First-principles data

formula & symmetry & system & method & remark & result \\
\hline
the gas-phase abstraction MoOCl3 + SiCl3 → MoOCl2 + SiCl4 & - & - & transition-state theory with Eckart tunneling on CCSD(T)//ωB97X-D3(BJ) & not checked against measurements; overstated, as the saddle lies below the reactants; its basis overbinds saddles with such heavy atoms, so the barrier is probably too low & log₁₀ of the second-order rate constant (cm³ molecule⁻¹ s⁻¹) in the infinite-pressure limit at 100 °C -10.5; log₁₀ of the second-order rate constant (cm³ molecule⁻¹ s⁻¹) in the infinite-pressure limit at 200 °C -11.6; log₁₀ of the second-order rate constant (cm³ molecule⁻¹ s⁻¹) in the infinite-pressure limit at 300 °C -12.4; log₁₀ of the second-order rate constant (cm³ molecule⁻¹ s⁻¹) in the infinite-pressure limit at 400 °C -12.9 \\
hydroxylated monoclinic ZrO2(-111), with 4.5 bridging OH per nm² & - & band of the Zr-O stretch of O bonded to Mo and Zr (mixed with the antisymmetric Zr-O stretch of O bonded to Mo and three Zr; Mo-O stretch of O bonded to Mo and three Zr; one mode per cell) at the reacting site after the step O-H* + MoO2Cl2 → O-MoO2Cl* + HCl, 1.3 nm² cell & r2SCAN+rVV10 & not checked against measurements; the product may have lower forms; less sure, as it couples to atoms that were held & infrared intensity I_⊥ (per cell, field perpendicular to the surface plane) 8.5 km/mol \\
atomic I adsorbed on Si-terminated NbSi2(10-12) precovered with 16.9 Nb per nm² & - & 1.53 nm² cell & RPBE//rev-vdW-DF2 & the same calculation in rev-vdW-DF2 missed its lab check on clean surfaces; the surface itself rearranges; the layer rearranges into a lower form than its reference; the layer is metastable & ΔE_ads (negative for stable adsorption) -3.71 eV; weakening of adsorption relative to the clean surface (positive if weaker) -1.46 eV \\
trigonal yttrium oxide fluoride & - & Er_Y & HSE06 & the carriers may be the host's own; a charge may not be stable; the host's gap may be too narrow; 4f levels left out & acceptor ionization energy (0/1-) 6.32 eV; (0/1-) level's depth below the conduction band minimum 0.32 eV \\
SiHSiH* dissociation to 2 SiH* on Rh(100) & - & - & rev-vdW-DF2 & not checked against measurements; an adsorbate has partly split & Δ_rE for separately adsorbed species -0.04 eV \\
the transition state of the gas-phase silylation Rh(hfac)(CO)2 + SiHCl3 → Rh(SiCl3)(CO)2 + Hhfac & - & singlet path, step 2 of 2; Hhfac: hexafluoroacetylacetone (enol), hfac: hexafluoroacetylacetonate & ωB97X-D3(BJ) & - & H-O internuclear distance for the bond formed in going from reactants to products 1.80 Å; H-O MBO (bond formed on reaction) 0.05 \\
Ge & Fd-3m & Ti on Ge's site at the Lomer edge dislocation, Burgers vector 1/2⟨110⟩, line along ⟨110⟩, glide plane (001), core structure: 5/7 ring, one defect per 16.1 Å of line & HSE06 on r2SCAN geometries & not checked against measurements; an electronic state is unsure; the crystal between the cell's cores is strongly sheared & thermodynamically stable defect charge state at the core, E_F at 12% of the band gap above the VBM 0.00 e; most stable charge state in the bulk with the Fermi level 12% of the way up the gap 0.00 e; charge transition level ε(0/-1) in the bulk, relative to the VBM 0.38 eV \\
polar orthorhombic (Pca21) ZrO2 with uncompensated vacancies on 1.56% of the O sites & - & clamped to the polar phase's (001) plane at 0% biaxial strain, in its own lowest orientation, Zr32O63 cell & LDA & not checked against measurements & min(a_pc, b_pc, c_pc) 5.016 Å; intermediate pseudocubic lattice parameter 5.020 Å; length of the longest pseudocubic cell edge 5.213 Å \\
a-Al2O3-coated a-In3GaZn2O8 & - & O atom (bonded to 1 Zn at 1.84 Å, 1 Ga at 1.86 Å and 1 In at 2.17 Å; 3.8 Å from the defect's centre; 1.8 Å into the amorphous In3GaZn2O8 from the interface) at an In vacancy with added 2 H (charge -1; 2.0 Å into the amorphous In3GaZn2O8 from the interface) in a stack & HSE06 ΔSCF & atoms' shifts narrowly missed their lab check; one small model of the interface & E_B − ⟨E_B⟩ for O 1s (average taken inside the amorphous In3GaZn2O8 without the defect) -0.78 eV \\
α-cristobalite SiO2(101) slab bearing 4.9 single silanols (≡Si-OH) per square nanometer of surface & - & band of the O-H stretch of weakly hydrogen-bonded OH bonded to Si (the higher in wavenumber of 2 such; one mode per cell) at the reacting site before the step Hf-O-H* + TiCl4 → Hf-O-TiCl3* + HCl (earlier: HfCl4 binds at O-H and loses Cl as HCl, then H2O replaces the grafted group's Cl with OH, releasing HCl (three times)), slab model with a cell area of 1.6 nm² & PBEsol & - & mean bond length ⟨r⟩ of the stretching bonds 0.978 Å \\
amorphous In-Zn oxide (In:Zn = 5:1) & - & In atom (bonded to 5 O; to 6 O without the defect; 2.55 Å from the defect) at an O vacancy holding one H (charge +1; as H on metal; the missing O was bonded to 2 In and 1 Zn; nearest metals Zn at 1.9 Å, In at 2.2 Å, In at 2.6 Å, Zn at 2.7 Å and In at 3.3 Å) & r2SCAN & not checked against measurements; a learned potential made the glass; includes a lasting rearrangement of the glass; without the cell's charged background, about 0.2 eV higher per unit of positive charge; with the core hole its sign may differ & initial-state chemical shift of the In 1s binding energy from its mean in the defect-free film 0.07 eV; initial-state In 1s core-level shift (CLS) from the same atom's binding energy in the pristine structure 0.53 eV \\
C & Fd-3m & interstitial He at the Lomer edge dislocation, Burgers vector 1/2⟨110⟩, line along ⟨110⟩, glide plane (001), core structure: 5/7 ring, one defect per 10.1 Å of line & r2SCAN & this method missed its lab check in Si; the crystal between the cell's cores is strongly sheared & dislocation binding energy of the defect with charge 0, positive if attractive 3.51 eV \\
3C-SiC & F-43m & Al on Si's site next to B on C's site, 3C polytype, charge -1, spin 1/2, about C3v symmetry, nucleus: Al with 3 C at 1.96 Å and 1 B at 2.13 Å, part of the defect, 2.13 Å from the atom with the most spin & PBEsol on HSE06 geometries & - & ²⁷Al C_Q 9.48 MHz; integrated spin magnetization in the atom's Voronoi volume 0.130 electrons \\
monoclinic gallia & - & Be_Ga–Be_Ga center, charge -1, spin 1/2, on the Ga site with 4 O at a mean 1.84 Å and the Ga site with 4 O at a mean 1.84 Å, about Cs symmetry, nucleus: O with 2 Be at 1.81 Å and 1 Ga at 2.12 Å, with the most spin & r2SCAN on HSE06 geometries & - & nuclear quadrupole coupling constant of ¹⁷O -12.2 MHz; integrated spin magnetization in the atom's Voronoi volume 0.829 electrons \\
gas-phase dissociation Cu(nacnac)(C2H4) → Cu(C2H4) + nacnac & - & nacnac: N,N'-dimethyl-2,4-pentanediiminato & r2SCAN-D4//ωB97X-D3(BJ) & not checked against measurements & 0 K bond dissociation energy 4.94 eV \\
CdSe:Al (wurtzite, P6₃mc) with Al replacing 2.78% of the Cd atoms (4.9×10²⁰ cm⁻³) & - & periodically arranged neutral impurities, cell dimensions from r2SCAN+rVV10 for the undoped crystal, no spin-orbit interaction & r2SCAN & not checked against measurements & penetration of the Fermi level into the conduction band 1.086 eV \\
metathesis reaction RhCl(PF3)2 + SiH(CH3)3 → RhH(PF3)2 + SiCl(CH3)3 in the gas phase & - & - & PW6B95-D3(BJ)//ωB97X-D3(BJ) & not checked against measurements & reaction enthalpy ΔH_r (298 K) -17.4 kJ mol⁻¹ \\
substitutional Pd at the Co site 3.0 Å below the Co/Si-terminated CoSi(100) surface & - & - & BEEF-vdW on rescaled rev-vdW-DF2 geometries & the same calculation in rev-vdW-DF2 missed its lab check on pure metals; the clean slab may be magnetic & E_f(Pd_Co) vs. solid Pd and FM bulk Co 0.73 eV \\
TiCl4 + PH3 → Ti(PH2)Cl3 + HCl (gas-phase protonolysis) & - & - & r2SCAN-D4//ωB97X-D3(BJ) & the same calculation in ωB97M-V missed its lab check on activation energies & 298 K activation enthalpy for the singlet channel measured from the separated-reactant asymptote 137.0 kJ mol⁻¹ \\
amorphous Ga-Zn oxide (Ga:Zn = 5:1) & - & O atom (bonded to 2 Ga and 1 Zn; 2.58 Å from the defect) at an O vacancy with one H 2.8 Å away (charge -1; as H on metal; the missing O was bonded to 3 Ga; the metals nearest to the vacant site are Ga at 1.5 Å, Ga at 1.6 Å, Ga at 2.3 Å, Ga at 2.9 Å and Ga at 3.1 Å) & r2SCAN & not checked against measurements; a learned potential made the glass; metals trap two of the electrons; without the cell's charged background, about 0.2 eV higher per unit of positive charge; with the core hole its sign may differ & initial-state chemical shift of the O 1s binding energy from its mean in the defect-free film -0.30 eV; initial-state O 1s core-level shift (CLS) from the same atom's binding energy in the pristine structure -0.06 eV \\
aminated m-HfO2(001) with 3.8 bridging NH2/nm² and 3.8 bridging OH/nm² & - & surface Hf atom (bonded to 6 O, and to F of the adsorbate; 1.6 Å below the adsorbate-free surface's top heavy atom) beside reacted F2 (split into F (on N) and F (on Hf)), adsorption density 0.95 nm⁻² & PBEsol ΔSCF on r2SCAN+rVV10 geometries & its lab check passed, but had no case like this; the surface is metastable, as it has a lower form; other products may be lower; less sure for a transition metal in a compound & Hf 4f7/2 relative binding energy (substrate line set to zero) 0.21 eV \\
h-boron nitride & P6_3/mmc & B_N–Be_B center, expt. lattice, Q = 0, spin state S = 1/2, point symmetry ≈ Cs & PBEsol on HSE06 geometries & - & spin population summed over all B atoms 0.70 electrons; spin population summed over all Be atoms 0.08 electrons; spin population summed over all N atoms 0.22 electrons \\
near-interfacial O_i defect in the a-HfO2/single-layer MoS2 heterostructure & - & 3.7 Å into the amorphous HfO2 from interface 2, bonded to 1 Hf + 1 O at charge +1, bonded to 3 Hf at charge -2, Fermi level at the VBM of monolayer MoS2, against O2 molecules & HISS & one site in one model; its depth differs with its charge; not checked against measurements & formation energy, charge state +1 1.04 eV; formation energy, charge state -2 3.64 eV \\
the aqueous equilibrium [TiO(H2O)5]²⁺ + C3H6O3 ⇌ [Ti(C3H5O3)(OH)(H2O)3]²⁺ + 2 H2O & - & ligand, in any protonation state: L-lactate & r2SCAN-D4/SMD//B3LYP-D4 with 12 explicit outer waters & not checked against measurements, and ωB97M-V/SMD's mean absolute error on binding constants is 2.5 log units & log K at 25 °C 6.5 \\